Computed values

* Cd4HgSeTe4 [Cm], (010) surface, 4.5 Å film: HLE16 ionisation energy 6.80 eV
* Sr3MgCd3La [I4/mmm]: DFT (PBEsol) calculated Eg 0.00 eV
* WC-type ruthenium monoboride, substitutional Cd on the Ru site (Cd(Ru)), 1 in 18: DFT (PBEsol) near-Fermi-level density of states (DOS, window half-width ≈ 0.4 eV) 0.359 states/eV per atom
* Fr2TaOCl5 [I4mm], (100) surface, 3.5 Å film: r2SCAN meta-GGA ionisation energy 6.70 eV
* 2H-molybdenum disulfide [P63/mmc], substitutional Zn on the Mo site (Zn(Mo)), 1 in 18: r²SCAN+D3(BJ) lattice parameter along the a axis 3.187 Å, lattice parameter c 12.28 Å, average bond length at the dopant site (6 nearest neighbors) 2.488 Å, change in average atomic volume 0.595 %
* Sr3Pd3Si [P-1]: r2SCAN meta-GGA near-Fermi-level density of states (DOS, window half-width ≈ 0.4 eV) 0.434 states/eV per atom
* LaTi2Rh2 [I4/mmm], (100)-oriented surface, 6.4 Å film: r2SCAN meta-GGA near-Fermi-level density of states (DOS, window half-width ≈ 0.2 eV) 1.328 states/eV per atom
* Ti3VFe4 [P4/mmm]: DFT (PBEsol) C13 136.3 GPa, C33 377.6 GPa, C44 77.74 GPa, largest atomic spin magnetic moment 0.433 μ_B, isotropic Poisson ratio (VRH) 0.312, longitudinal sound speed in the polycrystalline material 6.902 km s⁻¹
* Ag9Cu [P4/mmm]: EAM (force field) cell volume per atom 16.6 Å³ per atom
* Ta3W [P4/mmm], neutral vacant Ta site (Va(Ta)) (next to 4 Ta and 4 W), 32-atom cell: r²SCAN+SOC (remark: doubtful: the average over energy may be far from the value at the Fermi level itself, and can even change the other way) near-Fermi-level density of states (DOS, window half-width ≈ 0.4 eV) 0.985 states/eV per atom
* Mg3Cd2HgS6 [Cm], neutral vacant S site (Va(S)) (site 3 of 6), 36-atom cell, from the pure elements: DFT-LDA (remark: doubtful: it includes the strain energy of another functional's geometry) E_form 3.77 eV
* Ti3WAl2C2 [P3m1], neutral Al antisite on the C site (Al(C)) (next to 6 Ti), 32-atom cell, from the pure elements: r2SCAN meta-GGA E_form 6.74 eV